DFT results

At the r2SCAN+rVV10 level, Hg$_2$SeAt (No. 5) shows a mean atoms-in-molecules (AIM) charge on Hg of 0.32 e, a mean atoms-in-molecules (AIM) charge on Se of -0.36 e and a mean atoms-in-molecules (AIM) charge on At of -0.28 e. At the r2SCAN+rVV10 level, C15H22O3 (P1) shows a shear elastic modulus of 6.4 GPa, a modulus of elasticity of 16.2 GPa, a ν of 0.28, a ρ of 1.27 g cm⁻³, a hydrostatic bulk modulus of 11.8 GPa and a Ranganathan–Ostoja-Starzewski anisotropy index of 1.2.